Calculated properties

## CH2C(CH)O* on Ir(111)
RPBE//rev-vdW-DF2 results
remark: the same calculation in rev-vdW-DF2 missed its lab check
formation energy (against CH4(g), H2O(g) and H2(g)): 4.44 eV

## nitrogen vacancy near the interface of (0001)-oriented GaN with Al2O3, 1.5 Å into the GaN from interface 1, the Ga face, (0001), of GaN against Al2O3, at a site bonded to 4 Ga, Fermi level at the VBM of GaN, against N2 molecules
DFT (r2SCAN) results
remark: one site in one model; not converged with the cell's size; not checked against measurements
formation energy (charge -2): 9.66 eV
formation energy (charge -3): 13.17 eV

## MoO(NH2)Cl2 adsorbed on the Mo/N-terminated (001) surface of β-Mo2N
RPBE//rev-vdW-DF2 results
remark: the same calculation in rev-vdW-DF2 missed its lab check
formation energy (against Mo(s), HCl(g), NH3(g), H2O(g) and H2(g)): -3.99 eV

## HCOO* on Mo(111)
rev-vdW-DF2 results
remark: this method missed its lab check
formation energy (against H2O(g), CH4(g) and H2(g)): -0.25 eV

## amorphous indium zinc oxide (1:3 In:Zn) with one O replaced by F, mean over sites, Fermi level at the conduction band minimum, against ½F2 and ½O2
DFT (r2SCAN) results
remark: a learned potential made the glass; not checked against measurements; the sites that gave a value needn't be typical; some sites trap no further electrons; some of its traps are shallow in r2SCAN, and may ionise in a larger cell
formation energy (charge -1): 1.54 eV

## amorphous indium gallium oxide (2:1 In:Ga) with one O replaced by F, at an O site originally bonded to Ga at 1.85 Å, In at 2.07 Å, In at 2.11 Å, Fermi level at the conduction band minimum, against ½F2 and ½O2
DFT (r2SCAN) results
remark: a learned potential made the glass; not checked against measurements; one site in one model; may include the glass's own relaxation; in a larger cell the conduction band may take its electrons
formation energy (charge -1): 1.70 eV

## interstitial H2 in amorphous Ga-Zn-O (Ga:Zn = 2:1), mean over sites beside voids, Fermi level at the conduction band minimum, against H2 gas
HSE06 (relaxed in HSE06) results
remark: a learned potential made the glass; not checked against measurements
formation energy (charge 0, where H2 stays whole): 0.14 eV

## F on O's site in amorphous In-Zn oxide (In:Zn = 1:1), at an O site originally bonded to Zn at 1.95 Å, In at 2.07 Å, Zn at 2.08 Å, In at 2.14 Å, Fermi level at the conduction band minimum, against ½F2 and ½O2
hybrid DFT (HSE06) results
remark: a learned potential made the glass; not checked against measurements; one site in one model
formation energy (charge +1): -1.15 eV

## one F atom replacing one O atom in a-InGaZnO4, at an O site originally bonded to Zn at 1.97 Å, Ga at 2.01 Å, In at 2.11 Å, In at 2.54 Å, Fermi level at the conduction band minimum, against ½F2 and ½O2
DD-PBE0 results
remark: a learned potential made the glass; not checked against measurements; one site in one model
formation energy (charge +1): -0.71 eV

## interstitial F in amorphous In2O3, mean over 7 sites with 2 In around the defect's anion, Fermi level at the conduction band minimum, against ½F2
hybrid DFT (HSE06) results
remark: a learned potential made the glass; not checked against measurements
formation energy (charge -1): -2.54 eV

## adsorbed SiBr2Cl on silicon-terminated MoSi2(10-11) (hexagonal polymorph)
RPBE//rev-vdW-DF2 results
remark: the same calculation in rev-vdW-DF2 missed its lab check; the surface itself rearranges
formation energy (against HCl(g), SiH4(g), HBr(g) and H2(g)): -1.75 eV

## CCHC(O)CHCC adsorbed on Rh(211)
r2SCAN+rVV10//rev-vdW-DF2 results
remark: the same calculation in rev-vdW-DF2 missed its lab check; the slab's lower magnetic state isn't used
formation energy (against CH4(g), H2O(g) and H2(g)): 7.44 eV

## Al(CH3C(O)CHC(O)CH3)(CH3) adsorbed at the Al/Co-terminated (110) face of CoAl, acac: acetylacetonate
r2SCAN+rVV10//rev-vdW-DF2 results
remark: the same calculation in rev-vdW-DF2 missed its lab check; the program warned about an electronic state; the slab's lower magnetic state isn't used
formation energy (against Al(s), CH4(g), H2O(g) and H2(g)): 2.51 eV

## amorphous indium zinc oxide (1:2 In:Zn) with one O replaced by N, at an O site originally bonded to Zn at 1.96 Å, In at 2.22 Å, In at 2.23 Å, In at 2.26 Å, Fermi level at the conduction band minimum, against ½N2 and ½O2
HISS results
remark: a learned potential made the glass; not checked against measurements, and a related check on crystals missed; one site in one model
formation energy (charge +1): 6.40 eV
formation energy (charge -1): 3.78 eV

## SiF(CH3)2* on Pt(111)
rev-vdW-DF2 results
remark: this method missed its lab check
formation energy (against CH4(g), SiH4(g), HF(g) and H2(g)): -2.37 eV

## Sc(N(CH3)2)2 adsorbed on Al/Sc-terminated Al3Sc(111)
r2SCAN+rVV10//rev-vdW-DF2 results
remark: the same calculation in rev-vdW-DF2 missed its lab check
formation energy (against Sc(s), CH4(g), NH3(g) and H2(g)): 1.37 eV